Calculated properties

- Sn5SiN8 (space group Pm, #6): r2SCAN meta-GGA (remark: doubtful) mean electronic dielectric constant ε_∞ 5.758, long-wavelength refractive index n_∞ averaged over polarisation directions 2.400
- KCl (space group Cmcm): r²SCAN+D4 mean electronic dielectric constant ε_∞ 1.976, long-wavelength refractive index n_∞ averaged over polarisation directions 1.405; vs lab value: KCl (rock-salt, Fm-3m): electronic permittivity 2.13 (square of optical refractive index); KCl (sylvite): refractive index 1.49 (infrared window)
- Sr3Ti2SnO9 (space group P-3m1), -3.6% uniaxial strain along [11-20], other dimensions held: r2SCAN meta-GGA mean electronic dielectric constant ε_∞ 4.789, long-wavelength refractive index n_∞ averaged over polarisation directions 2.188
- Ba2Sr3CaO6 (space group C2/m, #12): r2SCAN meta-GGA mean electronic dielectric constant ε_∞ 3.694, long-wavelength refractive index n_∞ averaged over polarisation directions 1.922
- RbKH2 (space group R3m, #160): AM05 mean electronic dielectric constant ε_∞ 2.854, long-wavelength refractive index n_∞ averaged over polarisation directions 1.689, double refraction (n_e − n_o) 0.022
- KTlI2 (space group R3m, #160): GGA-PBEsol mean electronic dielectric constant ε_∞ 4.141, long-wavelength refractive index n_∞ averaged over polarisation directions 2.035, double refraction (n_e − n_o) -0.019
- Sr2GaBiO6 (space group C2/m, #12), on the lattice of Sr2AuBiO6: r2SCAN meta-GGA (remark: doubtful) mean electronic dielectric constant ε_∞ 4.492, long-wavelength refractive index n_∞ averaged over polarisation directions 2.119
- TaAsO5 (space group P4/nmm, #129): GGA-PBEsol mean electronic dielectric constant ε_∞ 4.413, long-wavelength refractive index n_∞ averaged over polarisation directions 2.101, double refraction (n_e − n_o) 0.063
- NaLi2Au3C6 (space group R32): r2SCAN meta-GGA mean electronic dielectric constant ε_∞ 4.798, long-wavelength refractive index n_∞ averaged over polarisation directions 2.190
- Rb2ZrI6 (space group Fm-3m, #225): GGA-PBEsol mean electronic dielectric constant ε_∞ 4.845, long-wavelength refractive index n_∞ averaged over polarisation directions 2.201, double refraction (n_e − n_o) 0.000
- Sc3In2GaN6 (space group P3m1, #156), +1.12% shear strain between [1-100] and [0001]: r²SCAN+D3(BJ) mean electronic dielectric constant ε_∞ 6.258, long-wavelength refractive index n_∞ averaged over polarisation directions 2.502
- Ga2TeS5 (space group P1, #1): r2SCAN meta-GGA mean electronic dielectric constant ε_∞ 5.600, long-wavelength refractive index n_∞ averaged over polarisation directions 2.366
- Cs4RbCuO2Se (space group P4/mmm): r²SCAN+D4 (remark: doubtful) mean electronic dielectric constant ε_∞ 3.343, long-wavelength refractive index n_∞ averaged over polarisation directions 1.828
- TlLiMg3O4 (space group Cm, #8): r²SCAN+D4 mean electronic dielectric constant ε_∞ 4.134, long-wavelength refractive index n_∞ averaged over polarisation directions 2.033
- Sr2Si2As3P (space group C2, #5): HLE16 mean electronic dielectric constant ε_∞ 8.546, long-wavelength refractive index n_∞ averaged over polarisation directions 2.923
- Ca2MgTeS2 (space group C2/c, #15): GGA-PBEsol mean electronic dielectric constant ε_∞ 6.054, long-wavelength refractive index n_∞ averaged over polarisation directions 2.461